Computed values

Crystal; Space group; Case; Theory; Result
HfSnO4; Cmmm; temperature: 300; hybrid DFT (HSE06); lattice thermal cond. κ_latt ∥ c (T = 300 K, HSE06, Boltzmann eq.) 48.54 W/m-K
BaSr2PbTe4; Cmmm; -; DFT (r2SCAN); "D_calc 5.54 g/cc; energy relative to competing phases 19 meV per atom; cohesion energy 3.85 eV per atom"
Os2B; P6_3/mmc; -; DFT (PBEsol); net magnetic moment μ 0.0 μB per atom
Sn2TeI2; R-3m; -; hybrid DFT (HSE06); calculated E_g 1.2 eV
ZnLa2BaS5; I4/mcm; -; AMSET without the carriers' screening of phonons (r2SCAN's bands fitted to HSE06's, with spin-orbit coupling); "AMSET-calculated electron mobility μ_e at 900 K 5 cm2/V·s; maximum n-type power factor at 900 K (AMSET) 2.6 μW/(cm K²); AMSET thermopower at n = 10¹⁹ cm⁻³ and T = 900 K -361 μV K⁻¹; peak dimensionless figure of merit for electron carriers at 900 K with an assumed phonon thermal conductivity κ_ph 0.20; AMSET-calculated n-type mobility at 900 K along the axis with the second-highest mobility 7 cm2/V·s; polar optical phonon scattering rate of electrons in the pure crystal at 900 K 534.1 per ps"
AlSiSe; R-3m; -; r2SCAN+D4; calculated smallest valence-to-conduction band separation at the same k-point 2.18 eV
GaSi4As; Imm2; temperature: 300; Boltzmann equation in r2SCAN; "Tr(κ_L)/3 (r2SCAN, T = 300 K) 46.0 W/m-K; 300 K lattice thermal conductivity (LTC) in the lowest-κ direction from r2SCAN Boltzmann transport calculations 37.91 W/m-K; highest-to-lowest directional ratio of lattice thermal conductivity κ_l at 300 K obtained by solving the BTE with r2SCAN force constants 1.56; average phonon broadening relative to mode frequency at 300 K from the BTE with the r2SCAN functional 0.37 %; fraction of the phonon thermal conductivity carried by interband tunneling at 300 K (r2SCAN BTE) 0.27 %"
PbHfS3; Cmcm; -; G0W0 with spin-orbit coupling; calculated E_g 2.0 eV
MnP-type PtGe; Pnma; -; DFT (r2SCAN); "ω_log 10.6 meV; λ_ep⟨(ħω)²⟩ with the r²SCAN functional 62 meV²"
ZrSc2S5; C2/m; -; DFT (r2SCAN); "α_V/3 at 300 K (r2SCAN, full QHA) 10.9 ×10⁻⁶ K⁻¹; percentage of the positive CTE contribution offset by negative-Grüneisen modes at 300 K (r2SCAN) 0.00 %"
BaCu10O6; P42212; -; r2SCAN+U; cell volume per atom 15 Å³ per atom
La12Ni5Bi; Immm; (110) surface, no spin; DFT (r2SCAN); E_surf 0.7 J m⁻²
SiC; Pbam; -; DD-RSH-CAM; calculated minimum direct energy gap less the fundamental gap with the dielectric-dependent range-separated hybrid DD-RSH-CAM 0.37 eV
BeAlAsTe; P3m1; temperature: 300, grain: 20; Boltzmann equation in PET-MAD, on a structure that the potential relaxed and DFT didn't; "mean LTC at 300 K (phonon Boltzmann equation, machine-learned force field) 47.68 W/m-K; lattice thermal conductivity (LTC) along the highest-LTC direction, MLFF-based BTE, 300 K 53.44 W/m-K; phonon thermal conductivity κ_ph in the direction where it is lowest, from the Boltzmann equation with an ML potential at 300 K 36.14 W/m-K; κ_ph anisotropy ratio (max/min, 300 K, MLFF + BTE) 1.48; directionally averaged lattice thermal conductivity κ_L of the isotopically pure crystal at 300 K from the phonon BTE with an ML potential 54.18 W/m-K; mean frequency-normalised phonon linewidth at 300 K from MLIP-based Boltzmann transport 0.37 %"
Be5Te4S; P2_1; -; r2SCAN+rVV10; "modulus of rigidity (G) 47 GPa; Young's modulus (Y) 114 GPa"
InAl3SbAs3; R3m; -; DFT (r2SCAN); net magnetic moment μ 0.0 μB per atom